{"formula": "HfTiPt9In", "sg": "I4/mmm", "xc": "r2SCAN+rVV10", "theoretical energy band gap [eV]": 0.00}
{"formula": "BaIrIn2", "sg": "Cmcm", "case": "(001) facet, film thickness 16.1 Å", "xc": "DFT (r2SCAN)", "work function Φ [eV]": 3.58}
{"formula": "VCu5", "sg": "P2/m", "xc": "LAK", "density of states N(E) averaged over approximately EF ± 0.4 eV [states/eV per atom]": 0.499, "degree of spin polarisation around EF [%]": 19.00, "maximum atom-resolved spin moment [μB]": 2.027}
{"formula": "ordered Sn0.5Ge0.5S0.75Se1.25", "sg": "Pm", "case": "free-standing 2D crystal, 3-layer slab", "xc": "HSE06+D3", "mean nearest-neighbour (NN) spacing [Å]": 2.498, "separation of the outermost nuclei along the surface normal [Å]": 15.54, "average spacing between neighboring layers [Å]": 6.238}
{"formula": "TiMo3S7Se", "sg": "Pm", "case": "neutral S vacancy (V(S)) (site 3 of 7), simulation box of 24 atoms", "xc": "GFN1-xTB (tight binding)", "remark": "doubtful: it relaxed to a cell whose proportions differ from the given one's by over 8%", "density of states N(E) averaged over approximately EF ± 0.4 eV [states/eV per atom]": 0.485}
{"formula": "Cs2ScAgF6", "sg": "Fm-3m", "case": "(110) facet, film thickness 6.3 Å", "xc": "r2SCAN+rVV10", "E_vac − E_VBM [eV]": 6.65}
{"formula": "Ba4As2ClI", "sg": "P2/m", "case": "neutral As interstitial, 32-atom cell", "xc": "DFT (PBEsol)", "total spin moment ms of the cell [μB]": 1, "maximum atom-resolved spin moment [μB]": 0.220}
{"formula": "Tl2MnBr6", "sg": "Fm-3m", "xc": "DFT (PBEsol)", "remark": "doubtful", "hole effective mass mh* harmonically averaged over directions [mₑ]": 1.019}
{"formula": "NbRu3Si2", "sg": "P4/mmm", "case": "substitutional Mo impurity at the Nb site (Mo(Nb)), 1 out of 4", "xc": "hybrid DFT (HSE06)", "substitution energy E_sub [eV]": 0.60}
{"formula": "SnSb2Te4", "sg": "R-3m", "case": "substitutional Pt impurity at the Sn site (Pt(Sn)), 1 out of 4", "xc": "optB86b-vdW", "remark": "doubtful", "total spin moment ms of the cell [μB]": 0.092, "maximum atom-resolved spin moment [μB]": 0.013}
{"formula": "Au", "sg": "Fm-3m", "case": "Ge substituting for Au, 1 in 27", "xc": "DFT (PBEsol)", "remark": "doubtful", "substitution energy E_sub [eV]": 0.07}
{"formula": "BaPbF6", "sg": "R-3", "case": "(11-20) facet, film thickness 11.1 Å", "xc": "hybrid DFT (HSE06)", "E_vac − E_VBM [eV]": 10.81}
{"formula": "Sn2PtSe6", "sg": "C2/m", "xc": "rVV10", "density of states N(E) averaged over approximately EF ± 0.4 eV [states/eV per atom]": 0.153}
{"formula": "PbCd5S2Se4", "sg": "Cm", "case": "neutral Se vacancy (V(Se)) (site 2 of 4), 36-atom supercell, referenced to the pure elements", "xc": "DFT (PBEsol)", "formation energy E_f [eV]": 2.89}
{"formula": "CaVO2", "sg": "C2/m", "xc": "PBEsol+DMFT", "long-time d-shell moment in the paramagnet (maximum over sites) [μB]": 2.882, "largest unscreened (instantaneous) d-shell local moment [μB]": 2.971}
{"formula": "ordered ZrMo0.75W0.25Si", "sg": "C2/m", "xc": "PET-MAD-S 1.6 (machine-learned potential)", "V/N [Å^3/atom]": 17.1}